{"formula": "a-InGaZnO4 model prepared by cooling at 3 K/ps", "case": "O atom (bonded to 1 In and 3 Zn at 1.92 to 2.12 Å), defect-free, quenched sample 4", "xc": "HSE06 on r²SCAN geometries", "remark": "such values missed their lab check; a learned potential made the glass", "nuclear quadrupole coupling constant C_Q of ¹⁷O [MHz]": 3.32}